Computed values

Task: estimate the r2SCAN meta-GGA result for a Fe substitutional on Rh (Fe_Rh) in ScRhPtSn [I-4m2] (1 in 8).
Answer: ΔE_sub 2.04 eV

Task: estimate the r2SCAN+SOC result for a Lu substitutional on Sn (Lu_Sn) in Ni3Sn [P63/mmc] (1 in 6).
Answer: ΔE_sub -0.57 eV

Q: What does HSE06 hybrid DFT give for Cu substituting for V in alpha-V2O5 [Pmmn] (1 in 8) (remark: doubtful: it includes the strain energy of another functional's geometry)?
A: The ΔE_sub is 11.46 eV.

Task: estimate the PET-OMat-S (machine-learned potential) result for a Nb substitutional on Ta (Nb_Ta) in TaNi3 [Pm-3n] (1 in 8).
Answer: ΔE_sub 0.25 eV

Task: estimate the vdW-DF3-opt2 result for Ga substituting for Au (next to 4 Ag and 8 Au) in Au5Ag4 [I4/mmm] (1 in 15) (remark: doubtful: it includes the strain energy of another functional's geometry).
Answer: ΔE_sub -0.09 eV

Task: estimate the r2SCAN+D3(BJ) result for a Hf substitutional on vanadium (Hf_V) in monoclinic Na3VF6 (1 in 4).
Answer: ΔE_sub -2.47 eV

Task: estimate the HSE06 hybrid DFT result for a Sc substitutional on Mg (Sc_Mg) in AlB2-type MgB2 [P6/mmm] (1 in 24).
Answer: ΔE_sub -2.33 eV

Q: What does DFT (PBEsol) give for a Co substitutional on Pt (Co_Pt) (next to 4 Pt and 8 W) in WPt [Amm2] (1 in 18)?
A: The ΔE_sub is 0.77 eV.

Q: What does DFT-LDA give for an As substitutional on S (As_S) in Ag4TeO4S [P213] (1 in 4) (remark: doubtful: it includes the strain energy of another functional's geometry)?
A: The ΔE_sub is 1.91 eV.

Q: What does PET-MAD-S 1.6 (machine-learned potential) give for a Ta substitutional on vanadium (Ta_V) (10-fold site) in VNi [Pnma] (1 in 16)?
A: The ΔE_sub is -0.06 eV.

Task: estimate the PET-OMAD-S (machine-learned potential) result for a Li substitutional on Ga (Li_Ga) in Ca2Cu3Ga2 [C2/m] (1 in 8).
Answer: ΔE_sub 0.93 eV

Q: What does DFT (PBEsol) give for Ge substituting for In (next to 3 Ag, 12 Cu and 1 In) in AgCu8In3 [P3m1] (1 in 9)?
A: The ΔE_sub is 0.58 eV.